DFT results

At the DFT-PBEsol level, S substituting for Sb (next to 4 Ga and 2 Sb) in In2Ga3Sb5 [F222] (1 in 15) shows a density of states within about 0.4 eV of the Fermi energy of 0.406 states/eV per atom. According to DFT-PBEsol, the (11-20) surface of CrRu3 [P-6m2] (6.7 Å film) (remark: doubtful) has a density of states within about 0.2 eV of the Fermi energy of 1.208 states/eV per atom. According to r2SCAN+rVV10, a Br_Te center (next to 3 Hf) in a sheet of Hf3SnSe6Te2 (sublattice concentration 1/6) has a density of states within about 0.4 eV of the Fermi energy of 0.131 states/eV per atom. According to HSEsol, a KAgSe(100) slab [P4/nmm, #129] (film 17.8 angstroms in thickness) has an ionization potential of 4.15 eV. At the DFT-PBEsol level, Sn2ZrTiO6 [I4mm, #107] shows a mean atomic volume of 13.4 Å^3/atom. According to DFT-HSE06, Al4PAs3 [P3m1] has a calculated E_g^dir of 2.555 eV and a hole eff. mass (directional harmonic avg.) of 0.333 m₀. At the HISS level, the (10-11) surface of Ti7Ni6 [R-3m] (8.2 Å film) (remark: doubtful: it includes the strain energy of another functional's geometry) shows a surface energy σ of 2.37 J/m2. At the DFT-r2SCAN level, Sc5Ir4In [P4/mmm, #123] shows a mean atomic volume of 18.0 Å^3/atom. At the DFT-PBEsol level, Au substituting for Ag (site 1 of 3) in Ag5In3 [Cmmm] (1 in 20) shows a substitution energy E_sub of -0.18 eV. At the DFT-PBEsol level, a P_Se center (next to 1 Rh and 2 Sb) in a sheet of RhSbSe4 (sublattice concentration 1/24) (remark: doubtful) shows a net spin magnetic moment per cell of 0.500 Bohr magnetons and a largest single-site spin moment (m_max) of 0.098 Bohr magnetons. According to DFT-r2SCAN, a Sr_La center in LaAg4Zn [F-43m, #216] (sublattice concentration 1/4) (remark: doubtful: it includes the strain energy of another functional's geometry) has a substitution energy E_sub of 0.36 eV. According to DFT-HSE06, a neutral Ga_Mg center (13-fold site) in Mg6CuGa2 [P-62m, #189] (27-site supercell) has a density of states within about 0.4 eV of the Fermi energy of 0.327 states/eV per atom. At the mBEEF level, PtPdAgB [R3m, #160] shows a density of states within about 0.4 eV of the Fermi energy of 0.229 states/eV per atom. At the DFT-PBEsol level, Ru substituting for Ti in TiS2 [I41/amd] (1 in 8) (remark: doubtful) shows a net spin magnetic moment per cell of 0.223 Bohr magnetons and a largest single-site spin moment (m_max) of 0.140 Bohr magnetons. At the DFT-PBEsol level, the (010) surface of CdPbAsP [Cc] (4.3 Å film) shows a calculated E_g^dir of 1.092 eV. According to DFT (LDA), a CdZn3S3Se(010) slab [Cm, #8] (film 9.8 angstroms in thickness) (remark: doubtful: it includes the strain energy of another functional's geometry) has a surface energy σ of 0.50 J/m2. According to DFT-HSE06, a TaNb11(001) slab [Immm, #71] (film 14.8 angstroms in thickness) has a work function Φ of 3.51 eV. According to SOGGA, an As_O center in NiRh2O4 [I4_1/amd, #141] (sublattice concentration 1/16) (remark: doubtful: it includes the strain energy of another functional's geometry) has a substitution energy E_sub of 2.28 eV. At the SevenNet-l3i5 (machine-learned potential) level, HfAu5 [Cmmm] shows a Hill-averaged shear modulus G_H of 13.26 GPa, a modulus of elasticity (Hill average) of 38.56 GPa, a Poisson's ratio from the Hill-averaged bulk and shear moduli of 0.454, a v_L (polycrystal) of 2.993 km s⁻¹, a polycrystalline shear wave velocity of 0.871 km s⁻¹ and a Debye temperature from elastic wave velocities of 112.0 K. At the DFT-r2SCAN level, Ti substituting for Hf (11-fold site) in Hf6CoP2 [P31m] (1 in 36) shows a length of lattice vector a of 7.289 Å, a unit-cell parameter c of 3.472 Å, an average distance from the dopant site to its 11 nearest neighbors of 2.961 Å and a change in average atomic volume of -0.384 %. At the DFT-HSE06 level, a neutral V_O center (2-fold site) in NaBiHf2O6 [C2/m, #12] (30-atom supercell, referenced to the pure elements) (remark: doubtful: it includes the strain energy of another functional's geometry) shows a ΔE_f of 4.62 eV. According to r2SCAN+rVV10, PtNiF2 [R-3m, #166] has a density of states within about 0.2 eV of the Fermi energy of 0.391 states/eV per atom, a mean Fermi velocity ⟨v_F⟩ of 4.634 10⁵ m/s, an electron spin polarization in an energy window around E_F of -60.02 % and a largest single-site spin moment (m_max) of 1.705 Bohr magnetons. According to BEEF-vdW, Ag substituting for Mo in Mo2GaC MAX phase [P63/mmc] (25% Ag) has a density of states within about 0.4 eV of the Fermi energy of 0.615 states/eV per atom. According to DFT-r2SCAN, CaHOAt [C2/m, #12] has a hole eff. mass (directional harmonic avg.) of 0.730 m₀.